First-principles data

Formula; Symmetry; Functional; Remark; Result
Rh-Co-Ga compound Rh2CoGa; Fm-3m; DFT-r2SCAN; -; formation energy -0.4 eV/atom
Sr-Ag-Zn compound SrAg8Zn4; I4/mmm; DFT-r2SCAN; -; "interband ε2 (3 eV) 3.5; interband ε2 (5 eV) 4.4"
Sr2RhZn3; Pmm2; DFT-r2SCAN; -; "interband ε2 (0.5 eV) 50; interband ε2 (0.75 eV) 47; interband ε2 (1 eV) 32; interband ε2 (1.25 eV) 18; interband ε2 (1.5 eV) 15; interband ε2 (2 eV) 13"
Zr4InC2Bi; P-6m2; DFT-r2SCAN; metallic, and in good metals electrons carry most of the heat; "bulk over shear modulus 1.62; longitudinal sound speed 5.38 km/s; transverse sound speed 3.13 km/s; mean sound speed 3.47 km/s; Debye temperature 390 K; minimum lattice thermal conductivity 0.92 W/(m K)"
Fe-Co compound Fe3Co4; R3m; DFT-r2SCAN; -; "shear modulus 104 GPa; Young's modulus 265 GPa; Poisson ratio 0.28; density 8.45 g/cm³; hydrostatic bulk modulus 197 GPa; universal anisotropy index 0.88"
tantalum ruthenium silicide (TaRuSi); Ima2; DFT-r2SCAN; -; "interband ε2 (0.5 eV) 65; interband ε2 (0.75 eV) 37; interband ε2 (1 eV) 31; interband ε2 (1.25 eV) 29; interband ε2 (1.5 eV) 25; interband ε2 (2 eV) 26"
Mo-Rh-Ir compound Mo2Rh5Ir; Amm2; DFT-r2SCAN; -; "electrons per atom (filled shells, Mo 4d) 5.1; band centre from the Fermi level (filled shells, Mo 4d) -3.42 eV; electrons per atom (filled shells, Rh 4d) 8.2; band centre from the Fermi level (filled shells, Rh 4d) -3.44 eV; electrons per atom (filled shells, Ir 5d) 7.8; band centre from the Fermi level (filled shells, Ir 5d) -3.86 eV"
strontium nickel plutonium oxide (SrNiPuO6); C2/c; r2SCAN+U; -; formation energy -2.1 eV/atom
Ba-Ag-Zn compound BaAgZn; P-6m2; DFT-r2SCAN; -; "absorption of a small sphere in water (400 to 700 nm) 35 μm²/μm³; absorption of a small sphere in water (700 to 1350 nm) 6.3 μm²/μm³"
cesium potassium zirconium chloride (CsKZrCl6); P-31c; r2SCAN+rVV10; -; "hole mass (in the ab plane) 23 m_e; hole mass (along c) 17 m_e"
C12H12IN3O; P-1; r2SCAN+rVV10; -; "nearest neighbours (H–N) 1.01 Å; nearest neighbours (C–H) 1.08 Å; nearest neighbours (C–O) 1.22 Å; nearest neighbours (C–N) 1.33 Å; nearest neighbours (C–C) 1.36 Å; nearest neighbours (C–I) 2.06 Å"
V-Mn-Co-Ga compound V2Mn3CoGa2; R3m; DFT-r2SCAN; -; "plasma frequency 3.10 eV; rms Fermi velocity 3.43 ×10⁵ m/s; resistivity times mean free path 19.8 ×10⁻¹⁶ Ω m²; lowest plasma frequency 2.91 eV; highest plasma frequency 3.19 eV; resistivity times mean free path along best axis 17.9 ×10⁻¹⁶ Ω m²"